Simulation summary

PBE+D3(BJ) predicts that Rb2FBr (P4/mbm) (at 4 GPa) has a cell volume per atom of 25.7 Å³ per atom.
CHGNet 0.3.0 (machine-learned potential) predicts that spinel GeFe₂O₄ (-0.8% uniaxial strain along [111]) has an elastic strain energy of 0.250 meV/atom and a σ (uniaxial, tension positive) of -0.840 GPa.